Computed values

formula	system	functional	remark	number of s electrons gained within the atom's sphere on introducing the defect
low-density amorphous structure of InGaZnO<sub>4</sub> at 5.24 grams per cubic centimetre	Zn atom (with a share of the trapped electrons; neighbours O at 1.97, 2.09 and 2.11 Å; nearest metal Ga at 2.49 Å; 1.76 Å from the defect) at an O vacancy (charge 0; the missing O was bonded to 1 In, 1 Ga and 1 Zn; nearest metals Ga at 1.4 Å, Zn at 1.8 Å, In at 2.2 Å, Zn at 3.0 Å and In at 3.5 Å)	DFT-r2SCAN	a learned potential made the glass	0.07